4H-SiC, magnesium interstitial defect (Mg_i), 4H polytype, charge +2, no free-carrier scattering, 1e20 defects/cm³; r2SCAN + T-matrix and Boltzmann transport (remark: this method missed its lab check on dopants that give free carriers; the defect's scattering is probably a little low); mean phonon-defect scattering rate from the force-constant change alone (2 THz): 0.053 ns⁻¹; mean phonon-defect scattering rate from the force-constant change alone (3 THz): 0.29 ns⁻¹; mean phonon-defect scattering rate from the force-constant change alone (4 THz): 0.97 ns⁻¹; mean phonon-defect scattering rate from the force-constant change alone (6 THz): 6.6 ns⁻¹; mean phonon-defect scattering rate from the force-constant change alone (8 THz): 54 ns⁻¹; mean phonon-defect scattering rate from the force-constant change alone (12 THz): 160 ns⁻¹